Computed values

* Ba2F6Zn (I4/mmm, No. 139), -2% (110) biaxial strain: DD-RSH-CAM theoretical VBM–CBM gap 10.85 eV
* Mn3Rh (P-4m2), +1.8% shear strain between [001] and [110]: r2SCAN theoretical VBM–CBM gap 0.00 eV
* AlHf2NbO8 (I-4m2, No. 119), -1.6% (001) biaxial strain: r2SCAN median optical transition energy 8.763 eV, E(ε) − E(0) 7.994 meV/atom, half-trace of the in-plane stress tensor (compression negative) -6.487 GPa
* Al5Cu4Fe (P4/mmm, No. 123): r2SCAN spectral reflectance at 589 nm 68.43 %, refractive index at 589 nm 3.060, 589 nm extinction coefficient 4.721, refractive index at 193 nm 1.233, 193 nm extinction coefficient 2.237
* Cu6GeMg (Cmmm, No. 65), Cmmm site ordering: PBEsol E_form -0.03 eV/atom
* Al4AsAu3Ba2 (P-4m2, No. 115): PBEsol volume per atom 22.1 Å^3/atom
* C4Hf2NbSi (P3m1, No. 156): MACE-MPA-0 (machine-learned potential) lowest optical phonon frequency at Γ (imaginary shown as negative) 50.66 1/cm
* Fr2TeCl6 (Fm-3m), +2.4% biaxial strain in the (110) plane: CAM-B3LYP theoretical minimum direct energy gap 6.338 eV, median optical transition energy 12.20 eV
* SrScIr2Ga2 (P-3m1): HSEsol elastic constant C33 115.8 GPa, elastic constant C44 41.61 GPa, ν (Hill average) 0.271, polycrystalline longitudinal elastic wave velocity vl 4.116 km s⁻¹, aggregate shear-wave velocity VS 2.307 km s⁻¹, elastic Debye temperature θD 282.3 K
* AuPSr (P63/mmc, No. 194): PBEsol bulk modulus B 73 GPa
* AlMn (Pm-3m, No. 221): WC net magnetic moment μ 0.93 μB per atom
* Sc2C (P-3m1), at 16 GPa: MN15-L spectral reflectance at 589 nm 35.60 %, refractive index at 589 nm 2.667, 589 nm extinction coefficient 1.766, refractive index at 193 nm 1.605, 193 nm extinction coefficient 1.418
* Pb2SnZnS4 (Pm), at 4 GPa: HSE06 d_max from Pb to its first coordination shell 3.334 Å, volumetric change -13.31 %
* FeInLu2 (P4/mmm, No. 123), in the Sc2FeIn lattice: HSE06 theoretical VBM–CBM gap 0.00 eV
* Ag4Pd2Ti (C2/m, No. 12), at a pressure of 5 GPa: r2SCAN average DOS within approximately ±0.2 eV of the Fermi level 0.441 states/eV per atom
* CoO3Pd (R-3, No. 148): MACE-MPA-0 (machine-learned potential) volume per atom 11.0 Å^3/atom
* Br4HgPbTl2 (C2/m, No. 12), -0.5% (100) biaxial strain: HSE06 theoretical minimum direct energy gap 2.922 eV
* NaLiGaSbS4 (P2/m): r2SCAN hole eff. mass (directional harmonic avg.) 0.535 m_0
* Sr2CuFeO3Se (P4/nmm): r2SCAN net magnetic moment μ 0.60 μB per atom
* AgIn (P6/mmm, No. 191): SCAN E_form -0.02 eV/atom
* S8SnTi2Zr (P3m1, No. 156): HSE06 (remark: doubtful: it includes the strain energy of another functional's geometry) E_form -1.22 eV/atom
* ordered CdS0.25Se0.75 (Pmm2, No. 25): HSE06 conduction-band effective mass 0.12 m_0
* GeTaW2 (Ama2, No. 40): N12 average DOS within approximately ±0.2 eV of the Fermi level 0.417 states/eV per atom
* Cu7Ni5 (Cmmm, No. 65): PBEsol polycrystalline longitudinal elastic wave velocity vl 5.606 km s⁻¹, aggregate shear-wave velocity VS 2.841 km s⁻¹, elastic Debye temperature θD 428.2 K
* Pb2CdSTe2 (I4/mmm): SevenNet-0 (machine-learned potential) elastic constant C44 3.86 GPa, ν (Hill average) 0.299
* C34H28N4 (C2/m, No. 12), at a pressure of 3 GPa: rVV10 lowest optical phonon frequency at Γ (imaginary shown as negative) 20.12 1/cm
* AlInIr2Mg2Ti2 (P-4m2, No. 115), (001)-plane biaxial strain: +1%, cell clamped out of plane: G0W0+BSE median optical transition energy 2.594 eV
* Ge2Pt2Y (P4/nmm, No. 129), at a pressure of 12 GPa: r2SCAN (remark: without LO-TO splitting) highest-frequency Γ mode without LO–TO splitting 299 1/cm
* NiP2W (P63/mmc, No. 194): HSE06 average DOS within approximately ±0.2 eV of the Fermi level 0.185 states/eV per atom, GH 122.0 GPa, Young's modulus (Voigt–Reuss–Hill average) 307.1 GPa, elastic constant C11 340.9 GPa, elastic constant C12 128.6 GPa, elastic constant C13 153.5 GPa
* AuKS2 (Cmcm, No. 63), in the RbAuS2 lattice: HSE06 conduction-band effective mass 0.54 m_0
* Mn2P2Ta (I4/mmm, No. 139): optPBE-vdW average DOS within approximately ±0.2 eV of the Fermi level 0.956 states/eV per atom
* In3La (Pm-3m, No. 221): PBEsol (remark: doubtful) average DOS within approximately ±0.2 eV of the Fermi level 0.601 states/eV per atom, mean carrier speed at the Fermi energy 4.616 10⁵ m/s